We ran r2SCAN meta-GGA on Cu₂RuO₅ (P1) and found that its mean atomic volume is 10.2 A^3/atom.

When Hf₂NbFe (P3̄m1) is calculated with r2SCAN meta-GGA, the mean atomic volume is 18.2 A^3/atom.

We ran r2SCAN+rVV10 on MgIn2Te4 (I-4) and found that its mean atomic volume is 35.2 A^3/atom.

We ran r2SCAN+rVV10 on AuRhGe₂S₆ (Pbcn) and found that its mean atomic volume is 19.9 A^3/atom.

We ran r2SCAN meta-GGA on NaCoH₄ (P4/mmm) and found that its mean atomic volume is 8.0 A^3/atom.

We ran HSE06+D3 on Fe2ScSbS5 (P21/m) and found that its mean atomic volume is 21.1 A^3/atom.

When CuSc₃O₆ (Imma) is calculated with r2SCAN meta-GGA, the mean atomic volume is 11.5 A^3/atom.

When ScMn (P4/mmm) is calculated with r2SCAN meta-GGA, the mean atomic volume is 19.4 A^3/atom.

When YCoSi (P6₃/mmc) is calculated with r2SCAN meta-GGA, the mean atomic volume is 17.9 A^3/atom.

We ran r2SCAN meta-GGA on Mg₅VO₆ (R3̄m) and found that its mean atomic volume is 9.4 A^3/atom.

When CsFeSiO₄ (P6₃) is calculated with r2SCAN meta-GGA, the mean atomic volume is 17.2 A^3/atom.

We ran r2SCAN+rVV10 on Be₃Sb₂P₄ (P2₁/m) and found that its mean atomic volume is 19.5 A^3/atom.

We ran r2SCAN+rVV10 on YScHfSe₅ (C2/m) and found that its mean atomic volume is 25.7 A^3/atom.

We ran r2SCAN meta-GGA on YIn2N3 (R3m) and found that its mean atomic volume is 15.5 A^3/atom.

We ran r2SCAN meta-GGA on Zn3Mo2N4 (P3m1) and found that its mean atomic volume is 11.0 A^3/atom.

When Er₂Al₃N₅ (P2/m) is calculated with r2SCAN meta-GGA, the mean atomic volume is 12.3 A^3/atom.

When Pt2P (P21) (no spin) is calculated with r2SCAN meta-GGA, the mean atomic volume is 16.2 A^3/atom.

We ran r2SCAN+rVV10 on Be₇C₂N₂ (P4̄m2) and found that its mean atomic volume is 6.8 A^3/atom.

When BaLaO₂ (R3̄m) is calculated with r2SCAN+rVV10, the mean atomic volume is 18.7 A^3/atom.

We ran r2SCAN meta-GGA on Al₂Sb (I4/mmm) (spin-unpolarized) and found that its mean atomic volume is 23.0 A^3/atom.

We ran r2SCAN+rVV10 on Mg₂Sc₂Se₅ (P2/m) and found that its mean atomic volume is 22.3 A^3/atom.

When MgSO₃·5H₂O (P1̄) is calculated with r2SCAN+rVV10, the mean atomic volume is 8.5 A^3/atom.

We ran r2SCAN meta-GGA on Ba₃La₂Sb₄ (P1̄) and found that its mean atomic volume is 38.2 A^3/atom.

When ScFeAs₂ (P3m1) is calculated with r2SCAN meta-GGA, the mean atomic volume is 21.2 A^3/atom.

When SrCoPd (P4/nmm) is calculated with r2SCAN meta-GGA, the mean atomic volume is 22.5 A^3/atom.

We ran r2SCAN+rVV10 on BiInO₂ (P6₃/mmc) and found that its mean atomic volume is 16.6 A^3/atom.

When MgMnGeTe₃ (Pmn2₁) is calculated with r2SCAN+rVV10, the mean atomic volume is 27.6 A^3/atom.

When BiRh₃S₆ (P2₁/c) is calculated with r2SCAN+rVV10, the mean atomic volume is 18.2 A^3/atom.

We ran r2SCAN meta-GGA on cubic antiperovskite La₃AlN and found that its mean atomic volume is 26.6 A^3/atom.

We ran r2SCANh on Sr2Ga4Al2O11 (R-3c) and found that its mean atomic volume is 12.9 A^3/atom.

When Hg₂Zn₃Te₅ (P4̄m2) is calculated with r2SCAN+rVV10, the mean atomic volume is 30.6 A^3/atom.

When Na₄MoSe₅ (I4) is calculated with r2SCAN meta-GGA, the mean atomic volume is 24.6 A^3/atom.